DFT results

[r²SCAN] NbAuAl (space group P-6m2): basal-plane resistivity scaling figure of merit (ρ_0λ) = 15.88 10⁻¹⁶ Ω m², ρ_0λ along c = 19.10 10⁻¹⁶ Ω m²
[r²SCAN] HfNb2 (space group P-6m2, no. 187): basal-plane resistivity scaling figure of merit (ρ_0λ) = 8.860 10⁻¹⁶ Ω m², ρ_0λ along c = 10.89 10⁻¹⁶ Ω m²
[r²SCAN] PdNiCuSi (space group I-4m2): basal-plane resistivity scaling figure of merit (ρ_0λ) = 11.00 10⁻¹⁶ Ω m², ρ_0λ along c = 5.979 10⁻¹⁶ Ω m²
[r²SCAN] SrPd2Au (space group R-3m): basal-plane resistivity scaling figure of merit (ρ_0λ) = 11.20 10⁻¹⁶ Ω m², ρ_0λ along c = 44.47 10⁻¹⁶ Ω m²
[GGA-PBEsol] AuNiTe2 (space group R-3m, no. 166), with the lattice vectors of AgNiTe2: basal-plane resistivity scaling figure of merit (ρ_0λ) = 8.101 10⁻¹⁶ Ω m², ρ_0λ along c = 12.03 10⁻¹⁶ Ω m²
[GGA-PBEsol] ScMg2Sb (space group P4/mmm, no. 123): basal-plane resistivity scaling figure of merit (ρ_0λ) = 10.63 10⁻¹⁶ Ω m², ρ_0λ along c = 11.79 10⁻¹⁶ Ω m²
[r²SCAN] TiNiGa (space group I4mm, no. 107): basal-plane resistivity scaling figure of merit (ρ_0λ) = 14.17 10⁻¹⁶ Ω m², ρ_0λ along c = 8.939 10⁻¹⁶ Ω m²
[r²SCAN] Ta3In (space group P4/mmm), +0.8% uniaxial strain along [001]: basal-plane resistivity scaling figure of merit (ρ_0λ) = 13.52 10⁻¹⁶ Ω m², ρ_0λ along c = 29.12 10⁻¹⁶ Ω m², ΔE vs. the undeformed cell = 0.515 meV per atom, uniaxial stress (+ tensile, − compressive) = 1.171 GPa
[r²SCAN] LaPtNiZn (space group R3m): basal-plane resistivity scaling figure of merit (ρ_0λ) = 14.23 10⁻¹⁶ Ω m², ρ_0λ along c = 24.78 10⁻¹⁶ Ω m²
[r²SCAN] Rh3Cu (space group P4/mmm, no. 123): basal-plane resistivity scaling figure of merit (ρ_0λ) = 5.603 10⁻¹⁶ Ω m², ρ_0λ along c = 8.364 10⁻¹⁶ Ω m²
[GGA-PBEsol] SrIr3B2 (space group P6/mmm, no. 191): basal-plane resistivity scaling figure of merit (ρ_0λ) = 22.30 10⁻¹⁶ Ω m², ρ_0λ along c = 21.73 10⁻¹⁶ Ω m², Hill-averaged Poisson ratio = 0.258, longitudinal acoustic velocity (polycrystalline average) = 5.466 km s⁻¹, polycrystalline transverse sound velocity = 3.123 km s⁻¹, θ_D from the mean sound velocity = 434.0 K
[GGA-PBEsol] BaZnGa (space group P63/mmc, no. 194): basal-plane resistivity scaling figure of merit (ρ_0λ) = 10.90 10⁻¹⁶ Ω m², ρ_0λ along c = 27.73 10⁻¹⁶ Ω m², Hill-averaged Poisson ratio = 0.332, longitudinal acoustic velocity (polycrystalline average) = 3.231 km s⁻¹, polycrystalline transverse sound velocity = 1.620 km s⁻¹, θ_D from the mean sound velocity = 179.3 K
[r²SCAN] Y2PdAg (space group P4/mmm, no. 123): basal-plane resistivity scaling figure of merit (ρ_0λ) = 9.134 10⁻¹⁶ Ω m², ρ_0λ along c = 9.853 10⁻¹⁶ Ω m²
[GGA-PBEsol] AuNiSn (space group P4/nmm, no. 129): basal-plane resistivity scaling figure of merit (ρ_0λ) = 9.077 10⁻¹⁶ Ω m², ρ_0λ along c = 9.337 10⁻¹⁶ Ω m², Hill-averaged Poisson ratio = 0.406, longitudinal acoustic velocity (polycrystalline average) = 3.650 km s⁻¹, polycrystalline transverse sound velocity = 1.450 km s⁻¹, θ_D from the mean sound velocity = 190.4 K
[r²SCAN+rVV10] Au2AgGa (space group P4/mmm, no. 123), with the lattice vectors of Pd2AgGa: basal-plane resistivity scaling figure of merit (ρ_0λ) = 8.202 10⁻¹⁶ Ω m², ρ_0λ along c = 9.677 10⁻¹⁶ Ω m²
[GGA-PBEsol] V4WRu (space group P4/mmm, no. 123): basal-plane resistivity scaling figure of merit (ρ_0λ) = 7.790 10⁻¹⁶ Ω m², ρ_0λ along c = 12.80 10⁻¹⁶ Ω m², Hill-averaged Poisson ratio = 0.331, longitudinal acoustic velocity (polycrystalline average) = 6.074 km s⁻¹, polycrystalline transverse sound velocity = 3.051 km s⁻¹, θ_D from the mean sound velocity = 429.2 K
[r²SCAN+rVV10] Ta2RuN (space group P-6m2, no. 187): basal-plane resistivity scaling figure of merit (ρ_0λ) = 6.911 10⁻¹⁶ Ω m², ρ_0λ along c = 28.46 10⁻¹⁶ Ω m²
[GGA-PBEsol] PdAuCu (space group I4mm, no. 107), with the lattice vectors of PdAuAg: basal-plane resistivity scaling figure of merit (ρ_0λ) = 8.458 10⁻¹⁶ Ω m², ρ_0λ along c = 11.03 10⁻¹⁶ Ω m²
[r²SCAN+rVV10] Mo2RhNi (space group P4/mmm): basal-plane resistivity scaling figure of merit (ρ_0λ) = 8.249 10⁻¹⁶ Ω m², ρ_0λ along c = 10.02 10⁻¹⁶ Ω m²
[GGA-PBEsol] Sc3Al (space group I4/mmm, no. 139): basal-plane resistivity scaling figure of merit (ρ_0λ) = 16.37 10⁻¹⁶ Ω m², ρ_0λ along c = 11.60 10⁻¹⁶ Ω m²
[r²SCAN] NbP (space group R3m, no. 160): basal-plane resistivity scaling figure of merit (ρ_0λ) = 10.66 10⁻¹⁶ Ω m², ρ_0λ along c = 9.505 10⁻¹⁶ Ω m²
[r²SCAN] Y2ScMg (space group P4mm, no. 99): basal-plane resistivity scaling figure of merit (ρ_0λ) = 17.94 10⁻¹⁶ Ω m², ρ_0λ along c = 19.92 10⁻¹⁶ Ω m²
[GGA-PBEsol] TiNiGe (space group P4/nmm, no. 129): basal-plane resistivity scaling figure of merit (ρ_0λ) = 31.34 10⁻¹⁶ Ω m², ρ_0λ along c = 23.75 10⁻¹⁶ Ω m², Hill-averaged Poisson ratio = 0.286, longitudinal acoustic velocity (polycrystalline average) = 6.165 km s⁻¹, polycrystalline transverse sound velocity = 3.377 km s⁻¹, θ_D from the mean sound velocity = 468.5 K
[GGA-PBEsol] TaTiSi (space group I4/mmm, no. 139): basal-plane resistivity scaling figure of merit (ρ_0λ) = 10.23 10⁻¹⁶ Ω m², ρ_0λ along c = 22.10 10⁻¹⁶ Ω m², Hill-averaged Poisson ratio = 0.292, longitudinal acoustic velocity (polycrystalline average) = 5.745 km s⁻¹, polycrystalline transverse sound velocity = 3.114 km s⁻¹, θ_D from the mean sound velocity = 416.8 K
[GGA-PBEsol] ordered ZnZr0.5Ti0.5 (space group P4mm, no. 99), with the lattice vectors of Mg2ZrTi: basal-plane resistivity scaling figure of merit (ρ_0λ) = 11.71 10⁻¹⁶ Ω m², ρ_0λ along c = 17.55 10⁻¹⁶ Ω m²
[GGA-PBEsol] BaPdSiGe2 (space group I4mm, no. 107): basal-plane resistivity scaling figure of merit (ρ_0λ) = 13.38 10⁻¹⁶ Ω m², ρ_0λ along c = 19.27 10⁻¹⁶ Ω m², Hill-averaged Poisson ratio = 0.275, longitudinal acoustic velocity (polycrystalline average) = 4.606 km s⁻¹, polycrystalline transverse sound velocity = 2.565 km s⁻¹, θ_D from the mean sound velocity = 311.0 K
[r²SCAN] AgAs (space group P-3m1, no. 164): basal-plane resistivity scaling figure of merit (ρ_0λ) = 15.32 10⁻¹⁶ Ω m², ρ_0λ along c = 13.77 10⁻¹⁶ Ω m²
[r²SCAN] PtCuZn (space group I4mm, no. 107): basal-plane resistivity scaling figure of merit (ρ_0λ) = 11.40 10⁻¹⁶ Ω m², ρ_0λ along c = 10.06 10⁻¹⁶ Ω m²
[r²SCAN] PtPd2Li (space group P4/mmm, no. 123): basal-plane resistivity scaling figure of merit (ρ_0λ) = 8.987 10⁻¹⁶ Ω m², ρ_0λ along c = 6.860 10⁻¹⁶ Ω m²
[r²SCAN] VPd2Cu (space group P4/mmm): basal-plane resistivity scaling figure of merit (ρ_0λ) = 6.979 10⁻¹⁶ Ω m², ρ_0λ along c = 10.84 10⁻¹⁶ Ω m²
[GGA-PBEsol] La2AgC (space group R-3m, no. 166), with the lattice vectors of Y2AgC: basal-plane resistivity scaling figure of merit (ρ_0λ) = 12.21 10⁻¹⁶ Ω m², ρ_0λ along c = 45.66 10⁻¹⁶ Ω m²
[r²SCAN] MoPt (space group P4/nmm, no. 129): basal-plane resistivity scaling figure of merit (ρ_0λ) = 6.751 10⁻¹⁶ Ω m², ρ_0λ along c = 15.03 10⁻¹⁶ Ω m²